Calculated properties

formula	symmetry	case	theory	result
InGaAl2N4	P-42m	+2% biaxial strain in the (001) plane	PBEsol on HSE06 bands with spin–orbit coupling	electron mobility at 300 K (mean over directions) 1103 cm²/(V s); electron mobility at 300 K (in the strained plane, on average) 1159 cm²/(V s); electron mobility at 300 K (normal to the strained plane) 992.1 cm²/(V s); hole mobility at 300 K (mean over directions) 37.24 cm²/(V s); hole mobility at 300 K (in the strained plane, on average) 36.84 cm²/(V s); hole mobility at 300 K (normal to the strained plane) 38.03 cm²/(V s)
Ba₂SrZrAl₂O₉	P3̄m1, No. 164	-	MACE-MPA-0 (machine-learned potential)	elastic constant C44 65.58 GPa; highest zone-centre vibration of the computed cell 677.5 cm⁻¹; energy of mixing from Sr3ZrAl2O9 and Ba3ZrAl2O9 in the P-3m1 structure 1.946 meV/atom; Poisson's ratio (Hill average) 0.293; longitudinal speed of sound in a polycrystal 6.468 km/s; transverse speed of sound in a polycrystal 3.502 km/s